Calculated properties

Compound & System & Method & Remark & XPS chemical shift of Al 2p3/2 from the substrate component [eV] \\
\hline
amorphous Al2O3 with 7.2 F per nm² & surface Al atom (bonded to 2 F and O, and to F of the adsorbate; level with the adsorbate-free surface's top heavy atom) beside reacted CF2 (split into CF (on Al and O) and F (on Al)), coverage 0.90 per nm² & HSE06 ΔSCF on r2SCAN+rVV10 geometries & its lab check passed, but had no case like this; one small patch, and a learned potential made the glass; the surface is metastable, as it has a lower form; other products may be lower & 0.14 \\
AlN(0001), with three F for every four top Al atoms & surface Al atom (bonded to 3 N and F; 1.8 Å below the adsorbate-free surface's top heavy atom) beside intact adsorbed H2O, coverage 1.00 per nm² & HSE06 ΔSCF on r2SCAN+rVV10 geometries & its lab check passed, but had no case like this; the slab has an unscreened polarization field; the slab's own field lowers the top's lines by roughly 0.55 eV against the substrate's; a bond of the surface opens & 1.04 \\